Within mTASK, a neutral interstitial carbon atom (C(i)) in AlSnS2 (R-3m) (supercell of 28 atoms) is found to have a density of states within about 0.4 eV of the Fermi level of 0.112 states/eV per atom.
A neutral magnesium vacancy (VMg) (site 1 of 5) in Mg14InBi (P4/mmm) (supercell of 32 atoms) was studied in HSEsol, where its density of states within about 0.4 eV of the Fermi level equals 0.340 states/eV per atom.